{"compound": "one additional F atom incorporated in an amorphous W4N matrix", "system": "top of the lowest-barrier long-range migration path in one cell, tungsten neighbors at 2.05, 2.07 and 2.50 Å", "method": "DFT (r2SCAN)", "remark": "a learned potential made the glass", "imaginary local-mode frequency of F with the host fixed, lowest of three [cm^-1]": 131, "F vibrational frequency (host atoms fixed, middle of three modes) [cm^-1]": 264, "vibration frequency of the stiffest of the three fluorine modes in a static host [cm^-1]": 552}